DFT results

CuPt-ordered Ga0.5Al0.5As / HSE06 / calculated minimum direct energy gap 1.77 eV / calculated band gap with SOC 1.66 eV